First-principles data

## V6PtGe in Pm-3
DFT-r2SCAN results
L*: 85
CIELAB a*: 1
b* coordinate in CIELAB colour space: 4
CIELAB chroma C*: 4